Computed values

Compound & Symmetry & System & Functional & Remark & Result \\
\hline
TiAu4Zn3 & P4/mmm & Cu substituting for Au, 1 in 16 & r2SCAN & - & lattice parameter a 4.402 Å; c 6.536 Å; mean dopant–neighbour distance over the 8 closest atoms 2.691 Å; relative variation of the volume per atom -1.060 % \\
Hf4O & C2/c & Ta substituting for Hf (14-fold site), 1 in 24 & r2SCAN & - & lattice parameter a 6.420 Å; unit-cell parameter b 11.15 Å; c 5.062 Å; mean dopant–neighbour distance over the 2 closest atoms 2.198 Å; relative variation of the volume per atom -0.734 % \\
BaCuSi & P2$_1$3, cubic & Y atom occupying a Ba lattice site ($\mathrm{Y_{Ba}}$), on 1 of 8 sublattice sites & r2SCAN & - & lattice parameter a 6.563 Å; mean dopant–neighbour distance over the 20 closest atoms 3.646 Å; relative variation of the volume per atom -2.466 % \\
BaPdTe & I41md & - & r2SCAN & - & lattice parameter a 4.660 Å; c 16.36 Å; density 6.944 g cm⁻³; mean nearest-neighbor separation 2.988 Å; minimum interatomic distance 2.701 Å \\
chalcopyrite CdSnAs2 & I-42d & Li substituting for Cd, 1 in 8 & r2SCAN & doubtful: the k-mesh, or the interpolation on it, may be too coarse & lattice parameter a 6.147 Å; c 11.87 Å; relative variation of the volume per atom -1.551 % \\
Pt$_2$Se$_3$Te & C2/m, monoclinic & - & r²SCAN+rVV10 & - & lattice parameter a 12.35 Å; unit-cell parameter b 3.820 Å; c 12.35 Å \\
RhIn$_3$ & Pnma, orthorhombic & - & PBEsol & - & lattice parameter a 7.372 Å; unit-cell parameter b 8.314 Å; c 5.302 Å; density 9.142 g cm⁻³; mean nearest-neighbor separation 2.727 Å; mean In–neighbor distance (12 nearest neighbors) 3.120 Å \\
MgV$_2$HfO$_6$ & R3, rhombohedral & Zr atom occupying a Hf lattice site ($\mathrm{Zr_{Hf}}$), on 1 of 4 sublattice sites & r2SCAN & - & lattice parameter a 5.160 Å; c 13.93 Å; mean dopant–neighbour distance over the 6 closest atoms 2.115 Å; relative variation of the volume per atom 0.081 % \\
Ca$_2$W$_2$N$_5$ & C2/m, monoclinic & - & r2SCAN & - & lattice parameter a 12.33 Å; unit-cell parameter b 3.690 Å; c 5.836 Å; density 6.574 g cm⁻³; mean nearest-neighbor separation 1.968 Å; lattice angle β of the conventional cell 99.96 degrees \\
Ir$_5$ZnAl$_4$ & P4/mmm, tetragonal & - & r2SCAN & - & lattice parameter a 2.991 Å; c 14.99 Å \\
Ga5Al3N6As2 & P3m1 & - & r2SCAN & - & lattice parameter a 3.335 Å; c 22.36 Å \\
Pd$_{14}$InSb & P4/mmm, tetragonal & - & r2SCAN & - & lattice parameter a 5.661 Å; c 7.722 Å \\